Simulation summary

## wurtzite AlN in P63mc, Zn on Al's site next to a vacancy of N, charge -2
DFT (r2SCAN) results
remark: such values missed their lab check, which had only other elements
initial-state Al 2p binding-energy shift from the perfect crystal (one atom 2.1 Å from the defect's centre): -1.09 eV
initial-state Al 2p binding-energy shift from the perfect crystal (one atom 2.2 Å from the defect's centre): -0.99 eV
initial-state Al 2p binding-energy shift from the perfect crystal (one atom 2.3 Å from the defect's centre): -1.01 eV
initial-state Al 2p binding-energy shift from the perfect crystal (one atom 3.0 Å from the defect's centre): -1.09 eV
initial-state Al 2p binding-energy shift from the perfect crystal (mean over 2 atoms 3.2 Å from the defect's centre): -1.03 eV
initial-state Al 2p binding-energy shift from the perfect crystal (one atom 3.3 Å from the defect's centre): -1.04 eV